Computed values

crystal	symmetry	method	shear modulus [GPa]	E-modulus [GPa]	Poisson's coefficient ν	D_calc [g/cc]	B [GPa]	universal elastic anisotropy index	measured
SrAl2(PO4)2F2	P212121	DFT-r2SCAN	68.4	171	0.25	3.58	116	0.39	SrAl2(PO4)2F2 (orthorhombic): density 3.59 g/cm³ (calculated from X-ray cell)
Al₂GaNi₉	P4/mmm, no. 123	DFT-r2SCAN	98.1	253	0.29	8.20	203	1.3	-
La4Co3CrO12	P-1	r²SCAN+U	91.1	234	0.28	7.16	179	0.13	-
Zn₅ZrY₄	P4/mmm, no. 123	DFT-r2SCAN	39.1	99.3	0.27	5.91	72.0	0.77	-
Cu₃Rb₃As₂	R3̄m, no. 166	r²SCAN+rVV10	11.2	29.5	0.32	4.71	26.8	2.9	-
BiSe₂	C2/m, no. 12	r²SCAN+rVV10	16.8	42.8	0.28	7.27	30.6	3.3	-
Ba2IrO4	I41/acd	DFT-r2SCAN	51.2	135	0.31	8.16	119	0.31	-
SrMgPd2Ga2	P-3m1	DFT-r2SCAN	30.0	78.7	0.31	6.28	66.7	1.1	-
NpSe₂Cl₂	C2/m, no. 12	r²SCAN+rVV10	10.2	26.2	0.28	5.54	18.7	0.85	-
Ni3Cu	Imm2	DFT-r2SCAN	78.2	208	0.33	9.27	203	0.35	-
Cs2Li3I5	C2/m	r²SCAN+rVV10	7.1	18.3	0.29	4.04	14.2	0.46	-
Pd₂NiSe₆	C2/m, no. 12	r²SCAN+rVV10	12.8	34.9	0.36	6.56	34.7	20	-
RuGaBiO₆	P4₂nm, no. 102	DFT-r2SCAN	90.1	231	0.28	7.61	173	1.8	-
HfMg₆S₈	Fm3̄m, no. 225	DFT-r2SCAN	46.9	115	0.22	3.40	68.5	0.02	-
RuPdF₆	P3̄1c, no. 163	DFT-r2SCAN	22.5	58.3	0.30	5.15	47.2	0.89	-
VNbSe₄	P6̄m2, no. 187	r²SCAN+rVV10	24.1	61.0	0.26	5.88	35.0	4.5	-